Computed values

Crystal & Space group & Functional & Calculated bandgap [eV] \\
\hline
lithium aluminum tetrafluoride & Cccm & PBE0 & 10.58 \\
Hg2HfCl6 & P312 & r2SCAN+rVV10 & 2.30 \\
BaPbBr3Cl & Pmc21 & PBE0 & 4.62 \\
Nb2Te & P4/mmm & r2SCAN+D4 & 0.00 \\